Simulation summary

When a Be-on-Li substitution in α-Li2O (site fraction 1/32) is calculated with DFT (LDA) (remark: doubtful), the substitution energy is 2.5 eV.
We ran DFT-HSE06 on an As-on-Bi substitution in dreyerite (VBiO4) (site fraction 1/6) (remark: doubtful: it includes the strain energy of another functional's geometry) and found that its substitution energy is 1.3 eV.
We ran DFT-PBEsol on Ni substituting for Ge in Mn2Ge (P63/mmc) (1 in 12) and found that its substitution energy is 0.8 eV.
We ran DFT-HSE06 on a N-on-O substitution (next to 4 Sr) in Ru2Sr2O7 (I41/amd) (site fraction 1/28) (remark: doubtful) and found that its substitution energy is 5.6 eV.
We ran DFT-HSE06 on an Ag-on-Mg substitution in Au2MgCaBa (I-4m2) (site fraction 1/5) and found that its substitution energy is -0.1 eV.
We ran DFT-r2SCAN on a P-on-As substitution in Ga4N3As (Pm) (site fraction 1/4) and found that its substitution energy is -0.7 eV.
We ran SCAN on a Mo-on-vanadium substitution in WV2B6 (P6/mmm) (site fraction 1/6) (remark: doubtful: it includes the strain energy of another functional's geometry) and found that its substitution energy is 1.6 eV.
We ran MS0 on N substituting for O (site 2 of 4) in Cs2Li2TiO4 (P-1) (1 in 16) (remark: doubtful: it includes the strain energy of another functional's geometry) and found that its substitution energy is 5.2 eV.